Simulation summary

compound & system & theory & remark & result \\
\hline
clean (110) surface of In$_{0.5}$Ga$_{0.5}$As & O atom (bonded to O, and to Ga of the surface) of intact adsorbed O3, surface coverage 0.69 nm⁻² & r²SCAN ΔSCF on r²SCAN+rVV10 geometries & its lab check passed, but had no case like this; the alloy is an ordered stand-in; at best metastable, as a reacted form is lower; less sure, as electrons probably drifted into a level that the hole pulls down & E$_B$(O 1s) (adsorbate-free surface E$_{vac}$ = 0, calibrated to one experimental line) 535.67 eV \\
RhCl(PF3)2 on Rh(211) with 5.6 preadsorbed Al atoms per nm² & 1.78 nm² of surface per periodic cell & RPBE//rev-vdW-DF2 & the same calculation in rev-vdW-DF2 missed its lab check on clean surfaces; an adsorbed state may be short-lived; it may split as it lands & energy of adsorption (negative = exothermic) -2.17 eV \\
one adsorbed Pd atom on an Re(0001) substrate & - & transition-state theory on RPBE with r²SCAN+rVV10's prefactor & the same calculation in r2SCAN+rVV10 missed its lab check on barriers & surface-diffusion hop rate per path, lowest-barrier direction, 25 °C 1.2e+07 s⁻¹; surface-diffusion hop rate per path, lowest-barrier direction, 100 °C 1.4e+08 s⁻¹; surface-diffusion hop rate per path, lowest-barrier direction, 250 °C 2.4e+09 s⁻¹; surface-diffusion hop rate per path, lowest-barrier direction, 400 °C 1.2e+10 s⁻¹ \\
isolated slab with 6 metal-atom layers built from bulk P21/c ZrO$_2$ in the ($\bar{1}$11) orientation & bare slab, 1 La substituting Zr plus 1 F substituting O per 44 Å², dopants in the outermost cation plane & r²SCAN on r²SCAN+rVV10 geometries & the same calculation in r2SCAN+rVV10 missed its lab check & seg. energy w.r.t. mid-film (negative means favorable) -2.371 eV per La \\